Computed values

## V₄Mn₄C (vanadium manganese carbide) (P4/mmm)
DFT (r2SCAN) results
magnetic moment: 0.34 Bohr magnetons per atom

## NaAsN2 (I-42d)
DFT (r2SCAN) results
magnetic moment: 0.00 Bohr magnetons per atom

## Ru₂Fe₆Ca₂Sr₂GeSi₇ (P4mm)
DFT (r2SCAN) results
remark: the magnetic order is undecided
magnetic moment: 0.00 Bohr magnetons per atom

## Mn₂Ni₃Si₃ (manganese nickel silicide) (P2₁/m)
DFT (r2SCAN) results
magnetic moment: 0.76 Bohr magnetons per atom

## NiCu₆Sn intermetallic (P6₃/mmc)
DFT (r2SCAN) results
magnetic moment: 0.00 Bohr magnetons per atom

## Ba₂Ga₂Se₅ (barium gallium selenide) (Pbca)
DFT (r2SCAN) results
magnetic moment: 0.00 Bohr magnetons per atom

## SrGa₄Bi₂Sb₂ (strontium gallium bismuth antimonide) (P-3m1)
r2SCAN+rVV10 results
magnetic moment: 0.00 Bohr magnetons per atom

## ZrSe₄ (zirconium selenide) (P2₁/m)
r2SCAN+rVV10 results
magnetic moment: 0.00 Bohr magnetons per atom